Relaxed structures from a DFT study of Sn on Si's site at the C core of the 90° Shockley partial in SiC (F-43m)

They can include metastable forms and reference structures, such as a clean host or a free molecule. Learned potentials proposed many of the starting structures, and made any amorphous part.

The defect in the dipole's cell (C288Si287Sn), relaxed in r2SCAN:
576
Lattice="15.0888 -15.1411 0.0158 16.9147 15.1411 -0.0209 0 0 12.3218" pbc="T T T"
C 8.445 -7.865 0.011
Si 15.609 -7.254 0.005
C 15.642 -5.364 0.006
C 20.927 -5.386 0.01
Si 22.701 -4.791 0.026
Si 6.599 -4.689 0.008
Si 17.428 -4.737 0.005
C 22.756 -2.905 0.031
C 27.846 -2.921 0.002
C 6.523 -2.8 0.003
C 12.192 -2.821 0
C 17.529 -2.848 0.003
Si 2.875 -2.194 0.008
Si 14.029 -2.197 0.004
C 2.617 -0.307 0.029
C 14.288 -0.314 0.005
Si 0.814 0.322 -0.001
Si 6.05 0.362 0.015
C 16.279 2.21 0.001
C 27.281 2.17 -0.006
Si 18.082 2.841 -0.001
Si 23.56 2.801 0.043
Si 12.824 2.898 0.002
C 18.156 4.732 0.003
C 23.551 4.715 0.013
C 12.869 4.763 0.008
Si 14.631 5.376 0.005
Si 19.952 5.355 0.005
Si 25.36 5.353 -0.004
C 9.341 7.24 0
C 14.638 7.254 0.007
C 19.968 7.254 0.001
Si 11.104 7.851 0.023
Si 16.402 7.887 0
Si 21.755 7.895 0.003
C 16.364 9.774 -0.005
C 21.73 9.795 -0.007
Si 12.828 10.352 0.004
Si 18.128 10.41 -0.009
C 18.032 12.299 -0.018
Si 10.912 0.501 0.139
C 11.08 9.716 0.052
Si 24.539 -2.342 0.156
C 25.157 -0.556 0.474
Si 8.812 0.506 1.166
C 26.638 -0.507 1.279
C 9.408 -2.728 1.447
C 13.056 -12.932 1.54
Si 14.818 -12.294 1.545
C 14.74 -10.405 1.545
C 20.032 -10.368 1.53
Si 11.147 -9.779 1.546
Si 16.507 -9.773 1.546
C 11.139 -7.869 1.543
C 16.489 -7.887 1.545
C 21.776 -7.885 1.54
Si 18.259 -7.257 1.545
Si 12.935 -7.245 1.546
C 18.283 -5.379 1.546
C 7.55 -5.289 1.544
C 12.967 -5.346 1.547
Si 20.055 -4.769 1.549
Si 9.367 -4.654 1.506
Si 14.77 -4.728 1.547
C 20.122 -2.895 1.545
C 14.873 -2.836 1.549
Si 16.688 -2.206 1.542
Si 11.336 -2.149 1.527
C 22.009 -0.447 1.506
C 16.924 -0.32 1.53
Si 18.747 0.305 1.504
Si 30.178 0.314 1.503
C 3.262 2.229 1.53
C 13.648 2.219 1.543
C 18.964 2.195 1.533
C 8.449 2.319 1.466
Si 15.426 2.849 1.544
Si 20.802 2.802 1.537
Si 26.308 2.792 1.54
Si 4.984 2.903 1.515
Si 10.2 2.946 1.526
C 15.497 4.735 1.544
C 20.851 4.71 1.543
C 26.269 4.712 1.532
C 10.221 4.794 1.54
Si 6.698 5.4 1.508
Si 11.99 5.379 1.546
Si 17.277 5.367 1.542
C 17.292 7.258 1.541
C 22.667 7.265 1.546
Si 13.749 7.871 1.548
Si 19.072 7.892 1.539
C 13.715 9.748 1.548
C 19.041 9.788 1.534
Si 15.463 10.395 1.534
Si 20.82 10.434 1.532
C 15.371 12.281 1.52
Si 17.11 12.931 1.519
C 16.89 14.822 1.514
Si 23.547 -7.296 1.554
Si 7.546 -7.219 1.555
C 23.541 -5.448 1.565
Si 25.288 -4.833 1.634
C 3.824 -2.811 1.552
Si 21.888 -2.307 1.559
Si 26.971 -2.336 1.553
Si 5.609 -2.141 1.566
C 5.337 -0.255 1.611
C 11.754 -0.298 1.59
Si 3.482 0.344 1.56
Si 13.497 0.328 1.561
C 24.448 2.314 1.636
Si 22.655 5.346 1.562
C 11.99 7.241 1.558
C 25.254 -2.981 1.735
Sn 23.967 0.252 1.944
C 9.09 -0.275 2.893
Si 8.599 -2.101 3.02
C 29.277 -0.335 3.004
Si 21.288 0.248 3.045
Si 27.403 0.27 2.952
Si 7.579 2.946 3.015
C 7.581 4.8 3.043
C 15.717 -12.926 3.084
Si 17.466 -12.287 3.089
C 12.055 -10.415 3.084
C 17.396 -10.404 3.085
Si 13.838 -9.78 3.085
Si 19.15 -9.764 3.081
C 8.445 -7.868 3.094
C 13.824 -7.885 3.084
C 19.13 -7.893 3.084
Si 15.607 -7.257 3.085
Si 20.893 -7.282 3.083
Si 10.24 -7.22 3.081
C 15.641 -5.368 3.086
C 20.896 -5.427 3.09
C 10.257 -5.295 3.069
Si 22.662 -4.858 3.099
Si 12.08 -4.7 3.086
Si 17.425 -4.741 3.086
Si 6.651 -4.631 3.091
C 22.651 -3.033 3.103
C 17.52 -2.854 3.085
C 27.851 -2.907 3.101
C 12.161 -2.803 3.097
C 6.645 -2.665 3.089
Si 2.867 -2.196 3.085
Si 14.019 -2.191 3.093
Si 19.306 -2.236 3.085
C 2.625 -0.306 3.083
C 14.29 -0.308 3.114
C 19.505 -0.345 3.077
Si 0.825 0.323 3.065
Si 10.862 0.347 3.092
Si 16.096 0.322 3.09
C 11.015 2.237 3.061
C 16.286 2.21 3.081
C 21.673 2.15 3.096
C 27.249 2.174 3.055
C 5.823 2.351 3.067
Si 18.088 2.838 3.076
Si 29.039 2.824 3.055
Si 12.79 2.853 3.078
C 12.848 4.733 3.085
C 18.161 4.734 3.08
C 23.545 4.724 3.136
Si 9.344 5.397 3.075
Si 14.62 5.361 3.084
Si 19.959 5.358 3.083
Si 25.361 5.351 3.083
C 9.339 7.249 3.085
C 14.63 7.243 3.086
C 19.978 7.265 3.079
Si 11.109 7.843 3.103
Si 16.397 7.881 3.08
Si 21.771 7.913 3.083
C 11.093 9.694 3.131
C 16.361 9.769 3.075
C 21.762 9.835 3.073
Si 12.828 10.354 3.095
Si 18.124 10.407 3.071
C 18.026 12.296 3.06
Si 14.466 12.916 3.052
Si 6.014 0.501 3.213
Si 23.548 2.82 3.188
Si 24.332 -2.383 3.327
C 23.771 -0.617 3.978
Si 8.106 0.511 4.25
C 22.242 -0.524 4.456
C 26.713 -0.385 4.535
C 8.439 2.32 4.55
C 13.041 -12.937 4.616
Si 14.811 -12.3 4.623
C 14.736 -10.409 4.626
C 20.03 -10.366 4.63
Si 11.152 -9.777 4.625
Si 16.505 -9.776 4.626
C 11.14 -7.869 4.62
C 16.487 -7.89 4.626
C 21.778 -7.885 4.624
Si 18.256 -7.26 4.624
Si 23.547 -7.29 4.641
Si 7.543 -7.222 4.635
Si 12.935 -7.246 4.623
C 12.969 -5.351 4.622
C 18.279 -5.383 4.627
C 23.545 -5.437 4.65
C 7.548 -5.294 4.631
Si 20.051 -4.779 4.629
Si 9.363 -4.658 4.622
Si 14.771 -4.731 4.625
C 20.111 -2.909 4.631
C 3.807 -2.829 4.62
C 14.877 -2.842 4.627
C 9.4 -2.731 4.619
Si 21.873 -2.35 4.63
Si 26.958 -2.281 4.629
Si 16.687 -2.207 4.627
Si 5.574 -2.143 4.626
C 16.921 -0.322 4.63
Si 3.42 0.336 4.642
Si 18.717 0.311 4.619
Si 30.156 0.31 4.562
C 3.255 2.229 4.619
C 13.636 2.22 4.623
C 18.949 2.202 4.621
Si 15.423 2.845 4.62
Si 20.78 2.816 4.623
Si 26.343 2.812 4.63
Si 4.979 2.908 4.619
Si 10.195 2.9 4.599
C 15.494 4.733 4.623
C 20.841 4.72 4.628
C 26.281 4.718 4.616
C 10.217 4.765 4.611
Si 6.699 5.397 4.595
Si 11.985 5.367 4.628
Si 17.276 5.364 4.62
C 11.989 7.232 4.64
C 17.29 7.254 4.619
C 22.662 7.273 4.632
Si 13.749 7.864 4.628
Si 19.07 7.887 4.619
C 13.718 9.739 4.627
C 19.037 9.78 4.611
Si 15.463 10.395 4.614
Si 20.814 10.425 4.611
C 15.371 12.285 4.598
Si 17.111 12.931 4.597
C 16.891 14.824 4.578
Si 25.307 -4.847 4.693
Si 11.292 -2.152 4.652
C 5.163 -0.282 4.679
C 11.571 -0.269 4.696
Si 13.432 0.339 4.65
C 24.56 2.148 4.739
Si 22.643 5.36 4.654
C 25.291 -3.006 4.76
Si 24.984 0.258 5.021
C 7.825 -0.283 5.96
C 10.27 -5.325 6.149
Si 8.318 -2.135 6.092
C 19.61 -0.342 6.118
C 29.363 -0.34 6.115
Si 21.478 0.25 6.07
Si 27.569 0.258 6.071
C 21.685 2.152 6.143
C 5.875 2.256 6.143
Si 29.046 2.83 6.148
Si 7.588 2.933 6.102
C 7.58 4.788 6.129
C 18.032 12.298 6.141
Si 14.473 12.905 6.138
C 15.712 -12.926 6.165
Si 17.46 -12.285 6.169
C 12.055 -10.414 6.166
C 17.396 -10.398 6.167
Si 13.838 -9.778 6.167
Si 19.149 -9.744 6.163
C 8.442 -7.877 6.174
C 13.822 -7.883 6.166
C 19.137 -7.872 6.165
Si 15.607 -7.255 6.167
Si 20.907 -7.258 6.164
Si 10.24 -7.237 6.162
C 15.641 -5.365 6.168
C 20.927 -5.386 6.171
Si 22.702 -4.792 6.188
Si 6.599 -4.69 6.17
Si 12.088 -4.714 6.162
Si 17.427 -4.738 6.168
C 22.753 -2.906 6.191
C 27.849 -2.919 6.167
C 6.523 -2.8 6.165
C 12.19 -2.823 6.162
C 17.527 -2.849 6.168
Si 2.875 -2.194 6.168
Si 14.027 -2.198 6.167
Si 19.322 -2.227 6.163
C 2.618 -0.307 6.188
C 14.285 -0.315 6.169
Si 0.814 0.322 6.158
Si 16.082 0.322 6.16
Si 6.05 0.362 6.175
C 16.277 2.21 6.162
C 27.269 2.156 6.157
C 11.071 2.345 6.155
Si 18.08 2.842 6.159
Si 23.539 2.759 6.225
Si 12.824 2.897 6.163
C 18.154 4.733 6.163
C 23.547 4.687 6.187
C 12.869 4.762 6.168
Si 25.351 5.335 6.161
Si 9.345 5.383 6.15
Si 14.631 5.376 6.165
Si 19.95 5.355 6.166
C 9.342 7.237 6.161
C 14.638 7.253 6.167
C 19.967 7.254 6.162
Si 11.107 7.843 6.185
Si 16.402 7.887 6.16
Si 21.754 7.896 6.168
C 11.087 9.702 6.216
C 16.365 9.774 6.154
C 21.729 9.795 6.156
Si 12.83 10.351 6.167
Si 18.128 10.409 6.151
Si 24.526 -2.323 6.334
Si 10.911 0.501 6.3
C 25.085 -0.496 6.806
Si 8.812 0.505 7.326
C 26.611 -0.495 7.482
C 9.407 -2.73 7.609
C 8.449 2.318 7.627
C 13.057 -12.934 7.698
Si 14.818 -12.294 7.705
C 14.74 -10.405 7.706
C 20.032 -10.368 7.691
Si 11.133 -9.801 7.708
Si 16.508 -9.771 7.706
C 11.13 -7.884 7.705
C 16.492 -7.885 7.706
C 21.777 -7.885 7.701
Si 12.93 -7.252 7.707
Si 18.262 -7.252 7.706
Si 23.548 -7.297 7.714
Si 7.544 -7.226 7.717
C 12.964 -5.351 7.708
C 18.291 -5.371 7.707
C 23.544 -5.45 7.724
C 7.548 -5.293 7.705
Si 20.066 -4.757 7.71
Si 9.366 -4.658 7.667
Si 14.769 -4.73 7.709
C 20.146 -2.873 7.706
C 3.824 -2.81 7.713
C 14.873 -2.837 7.712
Si 21.922 -2.278 7.721
Si 26.972 -2.334 7.717
Si 11.334 -2.15 7.688
Si 16.688 -2.206 7.706
Si 5.609 -2.141 7.726
C 22.167 -0.386 7.659
C 16.925 -0.319 7.695
Si 3.483 0.344 7.72
Si 13.494 0.328 7.723
Si 18.748 0.309 7.67
Si 30.183 0.312 7.66
C 3.262 2.229 7.691
C 13.647 2.219 7.705
C 18.958 2.198 7.695
Si 26.272 2.729 7.706
Si 15.425 2.85 7.705
Si 20.793 2.804 7.699
Si 4.984 2.904 7.676
Si 10.2 2.945 7.687
C 15.496 4.736 7.705
C 20.846 4.71 7.705
C 26.245 4.669 7.694
C 10.221 4.793 7.701
Si 22.653 5.333 7.726
Si 6.698 5.4 7.669
Si 11.991 5.376 7.708
Si 17.275 5.368 7.703
C 11.993 7.236 7.72
C 17.291 7.259 7.702
C 22.666 7.257 7.708
Si 13.75 7.869 7.709
Si 19.071 7.891 7.7
C 13.717 9.746 7.709
C 19.041 9.788 7.694
Si 15.465 10.393 7.695
Si 20.819 10.435 7.693
C 15.375 12.279 7.679
Si 17.112 12.93 7.679
C 16.893 14.822 7.67
Si 25.295 -4.843 7.789
C 5.337 -0.255 7.772
C 11.751 -0.299 7.752
C 24.382 2.11 7.814
C 25.267 -2.998 7.878
Si 23.916 0.231 8.041
C 9.089 -0.276 9.053
Si 27.432 0.268 9.103
C 15.718 -12.925 9.244
Si 17.467 -12.286 9.25
C 12.054 -10.418 9.244
C 17.397 -10.402 9.246
Si 13.838 -9.78 9.245
Si 19.152 -9.761 9.241
C 13.825 -7.885 9.245
C 19.133 -7.889 9.244
Si 15.609 -7.255 9.246
Si 20.896 -7.276 9.243
Si 10.237 -7.227 9.242
C 15.645 -5.366 9.246
C 20.904 -5.419 9.249
C 10.255 -5.299 9.23
Si 12.079 -4.702 9.247
Si 17.431 -4.736 9.247
C 17.532 -2.849 9.245
C 6.645 -2.666 9.25
Si 2.867 -2.196 9.246
Si 19.323 -2.226 9.244
Si 8.599 -2.101 9.181
C 2.627 -0.306 9.243
C 19.542 -0.337 9.224
C 29.299 -0.335 9.159
Si 0.828 0.324 9.224
Si 21.339 0.265 9.191
C 11.015 2.237 9.222
C 16.284 2.211 9.243
C 27.253 2.168 9.214
C 5.823 2.352 9.228
Si 18.086 2.841 9.239
Si 29.04 2.823 9.213
Si 7.579 2.947 9.176
Si 12.79 2.853 9.24
C 12.848 4.733 9.248
C 18.16 4.735 9.241
C 7.581 4.8 9.204
Si 25.353 5.334 9.242
Si 9.344 5.397 9.236
Si 14.62 5.361 9.245
Si 19.957 5.358 9.244
C 9.34 7.249 9.246
C 14.631 7.242 9.248
C 19.977 7.266 9.24
Si 16.397 7.881 9.242
Si 21.77 7.913 9.242
C 16.361 9.769 9.236
C 21.761 9.835 9.233
Si 18.125 10.407 9.232
C 18.027 12.296 9.221
Si 14.472 12.915 9.211
C 8.442 -7.878 9.253
Si 22.67 -4.85 9.257
Si 6.651 -4.632 9.251
C 22.675 -3.024 9.256
C 27.857 -2.909 9.26
C 12.16 -2.804 9.258
Si 14.018 -2.191 9.254
C 14.288 -0.308 9.275
Si 10.861 0.347 9.253
Si 16.093 0.323 9.25
C 21.66 2.156 9.261
Si 23.535 2.763 9.342
C 23.546 4.688 9.286
Si 11.11 7.841 9.264
C 11.096 9.692 9.29
Si 12.831 10.353 9.254
Si 24.358 -2.355 9.427
Si 6.014 0.502 9.374
C 23.847 -0.517 9.889
Si 8.105 0.512 10.411
C 22.304 -0.506 10.578
C 26.769 -0.377 10.675
Si 30.169 0.311 10.719
C 8.439 2.32 10.711
C 16.899 14.825 10.737
C 13.046 -12.935 10.774
Si 14.814 -12.298 10.782
C 14.739 -10.407 10.785
C 20.031 -10.365 10.791
Si 11.155 -9.774 10.785
Si 16.507 -9.773 10.786
C 11.142 -7.867 10.781
C 16.49 -7.887 10.786
C 21.779 -7.883 10.784
Si 18.26 -7.256 10.785
Si 23.548 -7.287 10.801
Si 7.543 -7.222 10.792
Si 12.937 -7.245 10.784
C 18.286 -5.377 10.787
C 23.545 -5.434 10.809
C 7.548 -5.294 10.79
C 12.971 -5.349 10.782
Si 20.06 -4.77 10.788
Si 25.305 -4.836 10.841
Si 9.363 -4.658 10.781
Si 14.773 -4.729 10.785
C 20.134 -2.896 10.788
C 3.807 -2.829 10.781
C 14.88 -2.841 10.786
C 9.4 -2.731 10.779
Si 21.907 -2.334 10.78
Si 26.965 -2.275 10.784
Si 11.292 -2.152 10.812
Si 16.691 -2.206 10.784
Si 5.574 -2.142 10.787
C 5.163 -0.281 10.84
C 16.926 -0.32 10.782
Si 3.419 0.336 10.804
Si 13.431 0.34 10.811
Si 18.727 0.313 10.764
C 3.255 2.229 10.78
C 13.636 2.221 10.785
C 18.95 2.204 10.782
Si 15.423 2.846 10.782
Si 20.781 2.817 10.787
Si 26.35 2.816 10.787
Si 4.979 2.909 10.779
Si 10.195 2.901 10.761
C 15.494 4.734 10.785
C 20.843 4.721 10.789
C 26.285 4.721 10.776
C 10.217 4.766 10.772
Si 6.7 5.398 10.755
Si 11.985 5.369 10.79
Si 17.276 5.364 10.783
Si 22.647 5.358 10.801
C 11.988 7.234 10.803
C 17.29 7.255 10.781
C 22.663 7.272 10.785
Si 13.749 7.865 10.789
Si 19.07 7.887 10.78
C 13.718 9.738 10.789
C 19.037 9.781 10.772
Si 15.464 10.395 10.775
Si 20.814 10.425 10.772
C 15.373 12.285 10.759
Si 17.113 12.932 10.758
C 25.285 -2.991 10.89
C 11.571 -0.268 10.857
C 24.569 2.149 10.89
Si 25.025 0.259 11.07
C 7.825 -0.282 12.121
Si 21.482 0.249 12.219
Si 27.595 0.271 12.216
C 15.711 -12.926 12.327
Si 17.46 -12.285 12.33
C 12.062 -10.406 12.326
C 17.396 -10.398 12.327
Si 13.842 -9.774 12.327
Si 19.149 -9.744 12.323
C 13.826 -7.879 12.326
C 19.137 -7.872 12.326
Si 20.907 -7.258 12.325
Si 10.245 -7.229 12.322
C 10.272 -5.32 12.309
Si 12.09 -4.711 12.322
Si 19.325 -2.228 12.318
Si 8.318 -2.135 12.253
C 19.604 -0.342 12.261
C 29.38 -0.336 12.272
Si 16.086 0.322 12.316
C 21.705 2.154 12.308
C 5.874 2.256 12.304
C 11.071 2.346 12.316
Si 29.055 2.837 12.306
Si 7.588 2.934 12.263
C 7.58 4.789 12.29
Si 9.345 5.385 12.311
Si 14.473 12.908 12.298
